According to rev-vdW-DF2, the band of the P-H stretch of PH2 bonded to Si (2 modes per cell) at the reacting site after the step PH3(g) → PH2* + H* (at the two atoms of one dimer (bare Si and bare Si)) on bare Si(001)-2×1 (2.4 nm² supercell) (remark: the product may have lower forms) has a harmonic wavenumber (intensity-weighted mean) of 2263 cm-1.